We ran MS2 on A15 Nb3Ge [Pm-3n] and found that its longitudinal speed of sound is 5.63 km/s, its transverse speed of sound is 2.75 km/s and its Debye temperature is 359 K. Experimentally, Nb3Ge (Pm-3n) has a longitudinal speed of sound of 5.78 km/s (300 K), a transverse speed of sound of 2.9 km/s (300 K) and a Debye temperature of 304 K (A15, calorimetric, low-temperature specific heat).
We ran PBE+D3 on BaIrO3 [Pm-3m] and found that its longitudinal speed of sound is 5.23 km/s, its transverse speed of sound is 2.66 km/s and its Debye temperature is 376 K. As measured, BaIrO3 (3C) has a Debye temperature of 335 K (calorimetric, low-temperature specific heat).